Calculated properties

As3GaIn3Sb (Pm) by HSE06 hybrid DFT → volume 28.7 Å³/atom
B4InSc3 (Pmmm) by MACE-MPA-0 (machine-learned potential) (remark: doubtful: it relaxed to a cell whose proportions differ from the given one's by over 8%) → volume 13.2 Å³/atom